the study of adsorption in BEEF-vdW (on RPBE's structures) gives a (011)-oriented monoclinic ordered Pt2Ga0.5Al0.5Ge surface (Pm) (slab: large) a Bayesian error estimate for the CO adsorption energy (BEEF-vdW) of 0.13 eV. the study of adsorption in BEEF-vdW (on RPBE's structures) gives a (13-1)-oriented monoclinic P9Ti8 surface (C2/m) a Bayesian error estimate for the CO adsorption energy (BEEF-vdW) of 0.13 eV. the study of adsorption in BEEF-vdW (on RPBE's structures) gives a (001)-oriented orthorhombic N7Nb8O9 surface (Pmm2) (slab: large) a Bayesian error estimate for the CO adsorption energy (BEEF-vdW) of 0.13 eV. the study of adsorption in BEEF-vdW (on RPBE's structures) gives a (110)-oriented cubic Al2LiPd surface (Fm-3m) a Bayesian error estimate for the CO adsorption energy (BEEF-vdW) of 0.29 eV. the study of adsorption in BEEF-vdW (on RPBE's structures) gives the (0001) surface of Ni2ZnGe3 (R-3m) a Bayesian error estimate for the CO adsorption energy (BEEF-vdW) of 0.13 eV. the study of adsorption in BEEF-vdW (on RPBE's structures) predicts that the (001) surface of TiSiAs (P4/nmm) (slab: large) has a Bayesian error estimate for the CO adsorption energy (BEEF-vdW) of 0.12 eV. the study of adsorption in BEEF-vdW (on RPBE's structures) predicts that a (11-20)-oriented hexagonal AlPt6Sn5 surface (P-62m) (slab: large) has a Bayesian error estimate for the CO adsorption energy (BEEF-vdW) of 0.14 eV. the study of adsorption in BEEF-vdW (on RPBE's structures) predicts that the (010) surface of orthorhombic PtSi (Pnma) (slab: large) has a Bayesian error estimate for the CO adsorption energy (BEEF-vdW) of 0.14 eV. the study of adsorption in BEEF-vdW (on RPBE's structures) gives a (100)-oriented tetragonal N3Nb4 surface a Bayesian error estimate for the CO adsorption energy (BEEF-vdW) of 0.33 eV. the study of adsorption in BEEF-vdW (on RPBE's structures) predicts that a (110)-oriented monoclinic ordered W0.3125Mo0.6875 surface (Pm) has a Bayesian error estimate for the CO adsorption energy (BEEF-vdW) of 0.20 eV.